DFT results

When the gas-phase reaction Ir(allyl)(cod) + NH3 → Ir(NH2)(cod) + propene (cod: 1,5-cyclooctadiene) is calculated with PBE0-D3(BJ), the magnitude of the imaginary frequency at the transition state is 966 cm⁻¹, the breaking N-H bond length in the transition state is 1.448 Å, the breaking Ir-C bond length in the transition state is 3.432 Å, the C-H distance of the forming bond at the TS is 1.275 Å and the Ir-N distance of the forming bond at the TS is 2.049 Å.
When an O atom (neighbours In at 2.01 Å (which has 4 O), In at 2.17 Å (6 O), In at 2.30 Å (6 O), Zn at 2.32 Å (5 O); 2.28 Å from the defect) at an O vacancy (charge +2; the missing O was bonded to 2 In and 1 Zn; nearest metals Zn at 2.0 Å, In at 2.4 Å, In at 2.6 Å, In at 3.1 Å and Zn at 3.1 Å) in amorphous oxide with a metal composition of In:Ga:Zn = 4:2:3 is calculated with HSE06 ΔSCF on r2SCAN geometries (remark: not checked against measurements; a learned potential made the glass; without the cell's charged background, about 0.2 eV higher per unit of positive charge), the ΔBE(O 1s) relative to the O mean in the defect-free film is 0.16 eV.
When interstitial H near the a-Al₂O₃/a-In₃GaZn₂O₈ interface (within amorphous Al₂O₃, 5.8 Å off interface 1, attached to 1 O in charge state q = +1, to 2 Al in charge state q = -1) is calculated with r²SCAN (remark: one site in one model; its depth differs with its charge; the same calculation in HSE06 missed its lab check), the spacing of the (q/q−1) and (q+1/q) charge transition levels, U_eff = ε(q/q−1) − ε(q+1/q), at q = 0 is -3.01 eV.
We ran r2SCAN on HSE06 geometries on Mo on Hf's site in monoclinic HfO2 (space group P21/c) (charge -1, spin 3/2, about C1 symmetry, nucleus: Hf with 7 O at 2.03 to 2.24 Å, 3.35 Å from the atom with the most spin) (remark: hardly checked against measurements for such a metal; the isotropic part lacks core polarization) and found that its ¹⁷⁷Hf Fermi contact hyperfine interaction is 4.58 MHz and its ¹⁷⁷Hf dipolar HFC A_dip (A∥ = A_iso + 2A_dip) is -0.19 MHz.
When one HF molecule in non-crystalline SiOCN with 11 atom % H (represented by Si₄₀O₄₀N₁₈C₁₀H₁₄) is calculated with r2SCAN on r2SCAN+rVV10 geometries (remark: not checked against measurements; the glass is a bond-switching model; for the intact gas, which may also react with the glass; in some cells one of the path's saddles is unconfirmed, so the barrier may be too low, or the gas only turns or shifts at the saddle), the median percolation barrier for permeation through 5 glass cells, each measured from the free gas is -0.07 eV and the median Ea for diffusion (highest transition state on the easiest route through the glass vs. the most stable site, n = 5 cells) is 0.63 eV.
When Si-site P next to a N vacancy defect in beta-Si₃N₄ (charge -1, spin 1/2, on the N site with 3 Si at a mean 1.74 Å, about C1 symmetry, nucleus: Si with 4 N at 1.73 to 1.74 Å, 5.03 Å from the atom with the most spin) is calculated with HSE06 (remark: this charge is never the stable one; the isotropic part lacks core polarization), the ²⁹Si principal hyperfine coupling constant (smallest in magnitude) is -45.9 MHz, the median-magnitude eigenvalue of A(²⁹Si) is -46.1 MHz and the silicon-29 hyperfine interaction along the principal axis of strongest coupling is -53.5 MHz.
We ran r²SCAN on an O atom (bonded to 2 In, 1 Ga and 1 Zn at 1.94 to 2.24 Å) (the 2nd highest in coupling of 3 such) in amorphous oxide with a metal composition of In:Ga:Zn = 2:2:1 (quenched structure 1, no defects) (remark: such values missed their lab check; a learned potential made the glass) and found that its ¹⁷O NMR quadrupolar coupling parameter C_Q is 1.83 MHz and its EFG asymmetry parameter η is 0.60.
When a free-standing 1.14 nm diameter [2-1-10] nanowire of TaN (space group P-6m2) (28 atoms per repeat, as Ta14N14, 300 K, current along the wire) is calculated with RPBE on rescaled r2SCAN geometries (remark: not checked against measurements), the G_ball (ΔEF = -0.2 eV) is 7.09 G₀, the G_ball (ΔEF = -0.1 eV) is 6.51 G₀, the G_ball (ΔEF = +0.1 eV) is 4.84 G₀ and the G_ball (ΔEF = +0.2 eV) is 5.67 G₀.
When V_O in a-In-Ga-Zn-O (In:Ga:Zn = 1:1:2) (averaged over samples) is calculated with HISS (remark: a learned potential made the glass; not checked against measurements), the CTL (+2/0) depth from the CBM, most stable site at each charge is 0.23 eV.
When the gas-phase electron-impact dissociative ionization As(NCO)₃ + e⁻ → NCO⁺ + As(NCO)₂ + 2e⁻ is calculated with B2GP-PLYP-D3(BJ)//ωB97X-D3(BJ) (remark: not checked against measurements), the thermochemical threshold Eth(0 K) is 15.09 eV.
When wurtzite GaN with Ca on 25% of the cation sites and Si on 25% of the cation sites (stress-free, one quasi-random Ga24Ca12Si12N48 cell) is calculated with r²SCAN (remark: not checked against measurements), the kt² is 5.0 %.
When a rutile TiO₂/GeO₂ (001) superlattice (alternating 1 and 1 cation planes, zero stress) is calculated with r2SCAN+rVV10 (remark: not checked against measurements), the formation energy from 0.5 rutile TiO₂ and 0.5 rutile GeO₂ is 23.0 meV per formula unit.
When heavily doped SiGe (F-43m) with 1.56% substitution of Ge by C ([C] = 3.7×10²⁰ cm⁻³) (non-SOC calculation, ordered alloy host at its undoped r2SCAN lattice constants, periodic neutral impurity array) is calculated with TASK on r2SCAN geometries (remark: the same calculation in HSE06 missed its lab check; other states lie between the host-like edges), the calculated shift in bandgap energy from the undoped to the doped crystal (host-like band edges) is -0.032 eV.
We ran LDA + Kubo-Greenwood on PBEsol geometries on vacancies created by randomly removing Al atoms in RuAl (space group Pm3̄m) (concentration 12% on the aluminum sublattice, 6.1 per 100 sites overall, frozen ions, orientationally averaged) (remark: not checked against measurements; run without spin, though such a defect may be magnetic) and found that its residual electrical resistivity is 38.6 μΩ-cm and its residual resistivity per unit defect concentration is 6.3 μΩ cm per % of sites.
We ran r2SCAN+rVV10 on the band of the O-H stretch of OH bonded to Si (2 modes per cell) at the reacting site before the step O-H* + SiMe2(NMe2)2 → O-SiMe(NMe2)2* + CH4 on α-cristobalite SiO₂(101) surface with 4.9 single silanol groups per nm² (slab model with a cell area of 1.6 nm²) (remark: such values missed their lab check in r2SCAN+rVV10) and found that its intensity-weighted average harmonic wavenumber is 3773 cm⁻¹, its band position with Morse anharmonic correction is 3582 cm⁻¹ and its ν̃_harm with H replaced by ²H is 2748 cm⁻¹.
When the perovskite polymorph of SrHfO₃ ((001) epilayer, +1% equibiaxial strain, Pnma) is calculated with LDA (remark: not checked against measurements), the total-energy difference (strained minus stress-free cell) is 13.4 meV per formula unit and the average biaxial stress (+ tensile, − compressive) is 3.3 GPa.